Computed values

* PdAu2Si2Se6 in Pbam, temperature: 900, bands: hse06, carriers: holes, doping: 19: AMSET without the carriers' screening of phonons (r2SCAN's bands fitted to HSE06's, with spin-orbit coupling) Seebeck coefficient with 10¹⁹ holes per cm³ at 900 K by AMSET 450 μV/K, peak power factor with holes at 900 K by AMSET 5.0 μW/(cm K²), peak power factor with holes at 900 K by AMSET along the best axis 7.0 μW/(cm K²), ratio of the best axis's peak power factor with holes at 900 K by AMSET to the worst axis's at that doping 1.9, peak figure of merit with holes at 900 K for an assumed lattice 0.40
* NaMgAs in P4/nmm, temperature: 900, bands: hse06, carriers: holes, doping: 19: AMSET without the carriers' screening of phonons (r2SCAN's bands fitted to HSE06's, with spin-orbit coupling) Seebeck coefficient with 10¹⁹ holes per cm³ at 900 K by AMSET 542 μV/K, peak power factor with holes at 900 K by AMSET 10.8 μW/(cm K²), peak power factor with holes at 900 K by AMSET along the best axis 15.5 μW/(cm K²), ratio of the best axis's peak power factor with holes at 900 K by AMSET to the worst axis's at that doping 10.4, peak figure of merit with holes at 900 K for an assumed lattice 0.67
* Li2HfTiRhIrGeSi in R3m, temperature: 900, bands: hse06, carriers: holes, doping: 19: AMSET without the carriers' screening of phonons (r2SCAN's bands fitted to HSE06's, with spin-orbit coupling) Seebeck coefficient with 10¹⁹ holes per cm³ at 900 K by AMSET 638 μV/K, peak power factor with holes at 900 K by AMSET 62.7 μW/(cm K²), peak power factor with holes at 900 K by AMSET along the best axis 63.3 μW/(cm K²), ratio of the best axis's peak power factor with holes at 900 K by AMSET to the worst axis's at that doping 1.0, peak figure of merit with holes at 900 K for an assumed lattice 2.47
* Si41C39 in P-4, temperature: 900, bands: hse06, carriers: holes, doping: 19: AMSET without the carriers' screening of phonons (r2SCAN's bands fitted to HSE06's, with spin-orbit coupling) Seebeck coefficient with 10¹⁹ holes per cm³ at 900 K by AMSET 537 μV/K, peak power factor with holes at 900 K by AMSET 4.4 μW/(cm K²), peak power factor with holes at 900 K by AMSET along the best axis 5.6 μW/(cm K²), ratio of the best axis's peak power factor with holes at 900 K by AMSET to the worst axis's at that doping 1.4, peak figure of merit with holes at 900 K for an assumed lattice 0.38
* ZrI2 in Pmn21, temperature: 900, bands: hse06, carriers: holes, doping: 19: AMSET without the carriers' screening of phonons (r2SCAN's bands fitted to HSE06's, with spin-orbit coupling) Seebeck coefficient with 10¹⁹ holes per cm³ at 900 K by AMSET 210 μV/K, peak power factor with holes at 900 K by AMSET 13.4 μW/(cm K²), peak power factor with holes at 900 K by AMSET along the best axis 33.8 μW/(cm K²), ratio of the best axis's peak power factor with holes at 900 K by AMSET to the worst axis's at that doping 14.7, peak figure of merit with holes at 900 K for an assumed lattice 0.93
* Mg3Sb2 (magnesium antimonide) in I-42d, temperature: 900, bands: hse06, carriers: holes, doping: 19: AMSET without the carriers' screening of phonons (r2SCAN's bands fitted to HSE06's, with spin-orbit coupling) Seebeck coefficient with 10¹⁹ holes per cm³ at 900 K by AMSET 442 μV/K, peak power factor with holes at 900 K by AMSET 13.4 μW/(cm K²), peak power factor with holes at 900 K by AMSET along the best axis 13.6 μW/(cm K²), ratio of the best axis's peak power factor with holes at 900 K by AMSET to the worst axis's at that doping 1.0, peak figure of merit with holes at 900 K for an assumed lattice 0.80
* In3S2 in C2/m, temperature: 900, bands: hse06, carriers: holes, doping: 19: AMSET without the carriers' screening of phonons (r2SCAN's bands fitted to HSE06's, with spin-orbit coupling) Seebeck coefficient with 10¹⁹ holes per cm³ at 900 K by AMSET 413 μV/K, peak power factor with holes at 900 K by AMSET 3.5 μW/(cm K²), peak power factor with holes at 900 K by AMSET along the best axis 4.8 μW/(cm K²), ratio of the best axis's peak power factor with holes at 900 K by AMSET to the worst axis's at that doping 1.9, peak figure of merit with holes at 900 K for an assumed lattice 0.27
* NaCdSb in Pnma, temperature: 900, bands: hse06, carriers: holes, doping: 19: AMSET without the carriers' screening of phonons (r2SCAN's bands fitted to HSE06's, with spin-orbit coupling) Seebeck coefficient with 10¹⁹ holes per cm³ at 900 K by AMSET 244 μV/K, peak power factor with holes at 900 K by AMSET 14.1 μW/(cm K²), peak power factor with holes at 900 K by AMSET along the best axis 15.3 μW/(cm K²), ratio of the best axis's peak power factor with holes at 900 K by AMSET to the worst axis's at that doping 1.3, peak figure of merit with holes at 900 K for an assumed lattice 0.76
* ordered Sn0.5Ge0.5Te in R3m: AMSET without the carriers' screening of phonons (r2SCAN's bands fitted to HSE06's, with spin-orbit coupling) Seebeck coefficient with 10¹⁹ holes per cm³ at 900 K by AMSET 111 μV/K, rate at which polar phonons scatter holes in the pure crystal at 900 K 63.1 per ps, share of polar phonons in the pure crystal's scattering of holes at 900 K 76 %, conductivity with 10¹⁹ holes per cm³ at 900 K by AMSET 176 S/cm
* GaSe3 in P-1, temperature: 900, bands: hse06, carriers: holes, doping: 19: AMSET without the carriers' screening of phonons (r2SCAN's bands fitted to HSE06's, with spin-orbit coupling) Seebeck coefficient with 10¹⁹ holes per cm³ at 900 K by AMSET 446 μV/K
* SiC (silicon carbide) in R-3m, temperature: 900, bands: hse06, carriers: holes, doping: 19: AMSET without the carriers' screening of phonons (r2SCAN's bands fitted to HSE06's, with spin-orbit coupling) Seebeck coefficient with 10¹⁹ holes per cm³ at 900 K by AMSET 398 μV/K, peak power factor with holes at 900 K by AMSET 29.8 μW/(cm K²), peak power factor with holes at 900 K by AMSET along the best axis 30.8 μW/(cm K²), ratio of the best axis's peak power factor with holes at 900 K by AMSET to the worst axis's at that doping 1.1, peak figure of merit with holes at 900 K for an assumed lattice 1.37
* Ba2HgTe3 in Pnma, temperature: 900, bands: hse06, carriers: holes, doping: 19: AMSET without the carriers' screening of phonons (r2SCAN's bands fitted to HSE06's, with spin-orbit coupling) Seebeck coefficient with 10¹⁹ holes per cm³ at 900 K by AMSET 443 μV/K, peak power factor with holes at 900 K by AMSET 2.3 μW/(cm K²), peak power factor with holes at 900 K by AMSET along the best axis 4.2 μW/(cm K²), ratio of the best axis's peak power factor with holes at 900 K by AMSET to the worst axis's at that doping 3.7, peak figure of merit with holes at 900 K for an assumed lattice 0.19